Computed values

1. Sr:ZrO2 in the antipolar Pbca phase, 3.12 cation% Sr, with compensating V_O on 1.56% of O sites, clamped to the polar phase's (111) plane at 0% biaxial strain, in its own lowest orientation, one quasi-random Zr31SrO63 cell: r2SCAN+rVV10 V/N_cation 34.07 Å³, in-plane film stress, averaged over the two in-plane directions (tensile > 0) 1.1 GPa
2. wurtzite-structure ZnO with 50% of its cation sites occupied by Mg, (0001) film at +3% biaxial strain, one quasi-random Zn24Mg24O48 cell: r2SCAN+rVV10 V/N_cation 23.69 Å³, c/a 1.462, mean dimensionless internal parameter, u 0.4091, in-plane film stress, averaged over the two in-plane directions (tensile > 0) 4.3 GPa
3. wurtzite-structure GaN with 25% of its cation sites occupied by Sc, (0001) film at +2% biaxial strain, one quasi-random Ga36Sc12N48 cell, uniform polarization reversal through the layered hexagonal structure: r2SCAN+rVV10 transition-state volume per cation 22.73 Å³, axial ratio c/a at the transition state 1.419, computed E_gap (at the transition state) 2.21 eV
4. vacancy-compensated layered hexagonal Al0.67Sc0.33N (buckling fixed at zero, 6.25 cation% Zn, 2.08% of N sites vacant), stress-free, one quasi-random Al29Sc16Zn3N47 cell: r2SCAN+rVV10 V/N_cation 22.04 Å³, c/a 1.243
5. polar orthorhombic (Pca21) Hf0.5Zr0.5O2 with Al on 6.25% of the cation sites and compensating vacancies on 1.56% of the O sites, (001) film at 0% biaxial strain, one quasi-random Hf15Zr15Al2O63 cell, lowest unconstrained path found for polarization reversal in 32 formula units: r2SCAN+rVV10 (remark: the saddle is unconfirmed) transition-state volume per cation 33.28 Å³, computed E_gap (at the transition state) 4.07 eV
6. layered hexagonal (held flat) AlN with B on 8.33% of the cation sites, with the dopants filling adjacent basal planes in turn, stress-free, Al44B4N48 cell: r2SCAN+rVV10 V/N_cation 19.08 Å³, c/a 1.305
7. Sr:HfO2 in the antipolar Pbca phase, 3.12 cation% Sr, with compensating V_O on 1.56% of O sites, clamped to the polar phase's (111) plane at +3% biaxial strain, in its own lowest orientation, one quasi-random Hf31SrO63 cell: r2SCAN+rVV10 V/N_cation 34.48 Å³, in-plane film stress, averaged over the two in-plane directions (tensile > 0) 10.5 GPa
8. layered hexagonal (held flat) Ga0.75Sc0.25N with In on 12.5% of the cation sites, stress-free, one quasi-random Ga30Sc12In6N48 cell: r2SCAN+rVV10 V/N_cation 24.02 Å³, c/a 1.336
9. AlN (wurtzite), Zn content 8.33% and Ti content 8.33% of cation sites, (0001) film at +3% biaxial strain, one quasi-random Al40Zn4Ti4N48 cell: r2SCAN+rVV10 V/N_cation 22.03 Å³, c/a 1.508, mean dimensionless internal parameter, u 0.3941, in-plane film stress, averaged over the two in-plane directions (tensile > 0) 11.5 GPa
10. antipolar orthorhombic Pbca ZrO2 with a silicon cation fraction of 6.25%, clamped to the polar phase's (111) plane at 0% biaxial strain, in its own lowest orientation, one quasi-random Zr30Si2O64 cell: r2SCAN+rVV10 V/N_cation 33.47 Å³, in-plane film stress, averaged over the two in-plane directions (tensile > 0) 1.5 GPa
11. layered hexagonal (held flat) GaN with Y on 16.7% of the cation sites, clamped to the wurtzite phase's (0001) plane at -2% biaxial strain, one quasi-random Ga40Y8N48 cell: r2SCAN+rVV10 V/N_cation 25.35 Å³, c/a 1.756, in-plane film stress, averaged over the two in-plane directions (tensile > 0) -14.9 GPa
12. tetragonal P42/nmc ZrO2 with La and Ta substituting 6.25% and 6.25% of the cations, respectively, clamped to the polar phase's (001) plane at 0% biaxial strain, in its own lowest orientation, one quasi-random Zr28La2Ta2O64 cell: r2SCAN+rVV10 V/N_cation 34.47 Å³, in-plane film stress, averaged over the two in-plane directions (tensile > 0) 0.2 GPa